{"formula": "Al at the Σ9 (114)[1-10] symmetric tilt grain boundary in fcc Rh", "case": "substituting for Rh 1.1 Å from the boundary plane, one solute atom per 1.23 nm²", "xc": "r2SCAN meta-GGA", "remark": "this method missed its lab check", "ΔE_seg (bulk Rh substitutional reference, negative = exothermic segregation) [eV]": -0.18}